According to DD-PBE0 on HSE06 geometries, the Si_C–Al_Si pair in 4H-SiC (4H polytype, charge 0, spin 1/2, on the quasi-cubic site of C and the quasi-cubic site of Si, about C3v symmetry, nucleus: C with 4 Si at 1.87 to 1.89 Å, 5.86 Å from the atom with the most spin, mean of 6 alike) has an isotropic ¹³C hyperfine coupling constant of 2.04 MHz, an anisotropic ¹³C HFC A_aniso (A∥ = A_iso + 2A_aniso) of 0.56 MHz and an integrated spin magnetization in the atom's Voronoi volume of 0.005 electrons.